Simulation summary

## interstitial H near the interface of SiO2 on Si(110), 5.2 Å into the amorphous SiO2 from interface 2, bonded to 1 O at charge +1, bonded to 1 Si at charge -1
HISS results
remark: one site in one model; one charge is only metastable; a lower state of another sort isn't counted; its depth differs with its charge; the same calculation in HSE06 missed its lab check
transition level above valence band of Si (+1/0): 2.11 eV

## Si dangling bond (backed by three Si) near the interface of HfO2/nitrided SiO2 on Si(001), 0.5 Å from the bottom SiO<sub>2</sub>/Si(001) interface (interface 4), on the Si side
HSE06 results
remark: one site in one model; this method failed its lab check
transition level above valence band of Si (+1/0): 0.01 eV
transition level below conduction band of Si (+1/0): 1.11 eV
transition level above valence band of amorphous HfO2 (+1/0): 3.15 eV
transition level below conduction band of amorphous HfO2 (+1/0): 2.41 eV
transition level above valence band of amorphous SiO2 (+1/0): 3.97 eV
transition level below conduction band of amorphous SiO2 (+1/0): 3.51 eV